First-principles data

r2SCAN meta-GGA run on amorphous In-Ga-O with In:Ga = 2:1, Ga atom (with a share of the trapped electrons; neighbours O at 1.86, 1.90, 2.04 and 2.17 Å; nearest metal In at 2.71 Å; 1.86 Å from the defect) at an O vacancy with one H 2.8 Å away (charge -1; as H on metal; the missing O was bonded to 2 In and 2 Ga; the metals nearest to the vacant site are In at 1.8 Å, Ga at 1.9 Å, In at 2.2 Å, Ga at 2.5 Å and Ga at 3.6 Å) (remark: a learned potential made the glass; metals trap two of the electrons, and in HSE06 such forms are almost never as stable as charge +1; includes a lasting rearrangement of the glass) finished: gain of s electrons in the atom's sphere (relative to the same atom without the defect) = 0.10
B3LYP-D4/C-PCM with no outer waters run on Pb(C₂O₄)₂²⁻ ion in water solution, distorted pyramidal, with the ion at the apex, singlet, ligand bound by 4 carboxyl O; ligand, in any protonation state: oxalate finished: shortest bond length from Pb to the ligand's carboxyl O = 2.386 Å, longest bond length from Pb to the ligand's carboxyl O = 2.475 Å
r2SCAN ΔSCF on r2SCAN+rVV10 geometries run on hydroxylated monoclinic HfO₂(1̄11) surface (2.3 terminal OH/nm², 2.3 bridging OH/nm²), O atom (in COS; bonded to C, and to Hf of the surface; accepting an H bond from O) of reacted COS (turned into CHO2S (with OH from the slab, on Hf)), areal coverage of 0.76 per square nanometer (remark: not checked against measurements; other products may be lower) finished: core-level O 1s binding-energy shift (relative to O bonded to C in gaseous COS) = -2.91 eV, initial-state part of the O 1s shift (relative to O bonded to C in gaseous COS) = -1.15 eV, final-state (screening) part of the O 1s shift (relative to O bonded to C in gaseous COS) = -1.76 eV
DD-r2SCAN run on zinc-blende GaAs, Ga-site Na (NaGa), lowest formation energy configuration for each q finished: transition level above valence band (-1/-2) = 0.51 eV, pressure coefficient of the transition level's height above the valence band (-1/-2) = 8 meV/GPa, pressure coefficient of the transition level's depth below the conduction band (-1/-2) = 106 meV/GPa
HSE06 hybrid DFT run on interstitial H near the interface of SiO2 on relaxed Si0.25Ge0.75(001), d = 0.4 Å from interface 1 into Si₀.₂₅Ge₀.₇₅, q = +1: 2 Si neighbours, q = -1: 1 Si neighbours (remark: one site in one model; this method missed its lab check) finished: isotropic Si-29 hyperfine coupling of the atom with the most spin (charge state 0) = -342.2 MHz
B3LYP-D4/C-PCM run on first transition state for Ga–O bond cleavage in GaCl₂(H₂O)-OGa(OH)₂(H₂O) (Ga₂O₃ cluster model) by HCl in water, 3 further explicit waters, etchant at 1 mol/L, its parts already together, a path on which the metal first binds the new group; at this point: Ga-Cl forms finished: Ga-O distance (bond to the leaving group) = 1.928 Å, magnitude of the imaginary frequency = 72 cm-1, Ga-Cl distance (forming bond) = 2.798 Å, angle between the forming bond and the bond to the leaving group = 74 degrees
ωB97M-V/SMD//B3LYP-D4 with no outer waters run on Hf(OH)₄(H₂O)₂ + C₆H₁₃NO₄ = Hf(C₆H₁₀NO₄)(OH)(H₂O)₂ + 3 H₂O (aqueous), ligand, in any protonation state: bicinate (remark: not checked against measurements, and ωB97M-V/SMD's mean absolute error on binding constants is 9.3 log units) finished: log10 of the equilibrium constant at 25 °C = 8.7, standard Gibbs energy of reaction at 25 °C = -49.6 kJ/mol
LAK on r2SCAN geometries run on amorphous Ga-Zn oxide (Ga:Zn = 5:1), Ga atom (neighbours O at 1.83, 1.87, 1.90 and 1.99 Å; nearest metal Ga at 2.92 Å; 2.13 Å from the defect) at an O vacancy (charge +1; the missing O was bonded to 3 Ga; nearest metals Ga at 1.9 Å, Ga at 2.1 Å, Ga at 2.9 Å, Ga at 3.0 Å and Zn at 3.5 Å) (remark: a learned potential made the glass; this form is never the stable one in HSE06) finished: net s spin on the atom (in its PAW sphere) = 0.013 electrons, net p spin on the atom (in its PAW sphere) = 0.017 electrons, net d spin on the atom (in its PAW sphere) = 0.009 electrons
RPBE on r2SCAN geometries run on Re substituting for Ni in amorphous Ni₆₀Nb₄₀, site-averaged (remark: the same calculation in r2SCAN missed its lab check; a learned potential made the glass; only 2 sites gave a value; sites were chosen for an easy hop of the host's atom) finished: activation energy of the vacancy hop relative to Ni's own (barrier difference less binding) = -0.06 eV
transition-state theory on RPBE//r2SCAN+rVV10 run on H-terminated Ge(110) with one H per top-layer Ge atom, etch step Br2(g) → Br (on a further H) + Br (on the site's own Ge and its neighbour Ge), with the surface's Ge-Ge (the named bond) and Ge-Ge and Ge-H parted, which frees HBr (the first reaction of Br2 near the Ge-Ge back bond of (*Ge)(*GeH)GeBr2; once the site has reacted with 1 HBr), 1.36 nm² supercell (remark: r2SCAN+rVV10 missed its lab check on barriers; a lower path may exist; another bond may react more easily) finished: log10 of the rate of crossing the barrier in s⁻¹ (from the gas at 1 Torr, per free site, 25 °C) = -7.0, log10 of the rate of crossing the barrier in s⁻¹ (from the gas at 1 Torr, per free site, 250 °C) = -3.0, log10 of the rate of crossing the barrier in s⁻¹ (from the gas at 1 Torr, per free site, 600 °C) = -0.7
r2SCAN meta-GGA run on amorphous Ga-Zn-O with Ga:Zn = 1:2, O atom (bonded to 1 Ga and 3 Zn at 1.91 to 2.12 Å), non-defective cell, melt-quench realization 7 (remark: such values missed their lab check; a learned potential made the glass) finished: quadrupole coupling C_Q of ¹⁷O = -3.54 MHz, field-gradient asymmetry η = 0.35
HSE06 hybrid DFT run on zinc-blende CdS (space group F4̄3m), S-site Bi (BiS) (remark: spin-orbit coupling matters here, and is left out; a charge may not be stable; an unsure finite-size correction; not checked against measurements) finished: transition level above valence band (+5/+3) = 0.09 eV, transition level below conduction band (+5/+3) = 2.01 eV
r2SCAN on r2SCAN+rVV10 geometries run on surface-hydroxylated (0001) α-Al₂O₃ (areal density of bridging OH = 15.3 nm⁻²), C atom (in CH3AlClO3; bonded to 2 H, O and Al) of the adsorbed product of the step O-AlMeCl* + O3 → O-AlCl(CH2-OOOH)* (earlier: AlMe2Cl monomer binds at O-H and loses Me as CH4), areal coverage of 0.73 per square nanometer (remark: the product may have lower forms) finished: Bader charge of C (ground state) = -0.18 e, Bader charge of C (with the core hole, counting its charge) = -0.80 e, adsorbate's gain of Bader electrons with the core hole (which overstates the charge transfer) = 0.13
RPBE ΔSCF on r2SCAN+rVV10 geometries run on bare Ir(111), O atom (in C2CoNO3; bonded to N) of reacted Co(CO)3(NO) (split into C2CoNO3 (on Ir) and CO (on Ir)), coverage 0.98 per nm² (remark: not checked against measurements; other products may be lower) finished: core-level O 1s binding-energy shift (relative to O bonded to N in gaseous Co(CO)3(NO), after adding the adsorbate-free surface's work function) = -3.43 eV
r2SCAN on r2SCAN+rVV10 geometries run on amorphous phase of Ga₂O₃, reaction Ga-O + NH3 → Ga-NH2 + H-O of one molecule with one Ga-O bond, attack on the Ga of one GaO4 unit, at a 1.79 Å bond selected for a low-lying TS and product, leaving O shared by 2 Ga at an angle of 103° (remark: barely checked against measurements; a learned potential made the glass; other bonds change too; probably about 0.2 eV too low, to judge by coupled cluster on molecules; the search is unsure in glasses with a metal; the attacked bond doesn't fully break; includes a lasting rearrangement of the glass) finished: transition-state energy (relative to the free gas and the empty glass) = 0.03 eV
r2SCAN meta-GGA run on amorphous Ga-Zn-O with Ga:Zn = 1:5, 12 O atoms (those within 4 Å of the defect) at interstitial H (charge -1; as H on metal; nearest metals Zn at 1.6 Å, Zn at 1.7 Å, Zn at 2.5 Å, Zn at 3.0 Å and Ga at 3.0 Å) (remark: not checked against measurements; a learned potential made the glass; usually not the lowest form at this charge; includes a lasting rearrangement of the glass; without the cell's charged background, about 0.2 eV higher per unit of positive charge) finished: mean initial-state O 1s binding-energy shift (relative to the same atoms without the defect) = -0.14 eV